Calculated properties

HSE06 hybrid DFT run on h-BN [P63/mmc], vacancy of B, at the measured lattice, charge 0, spin 1/2, about C2v symmetry, nucleus: B with 3 N at 1.41 to 1.46 Å, 2.96 Å from the atom with the most spin, mean of 2 alike (remark: may be spin-contaminated; in a test radical the isotropic part was over 25% off the all-electron value) finished: isotropic ¹¹B hyperfine coupling a = 8.06 MHz, axial ¹¹B hyperfine coupling b (A∥ = a + 2b) = -6.30 MHz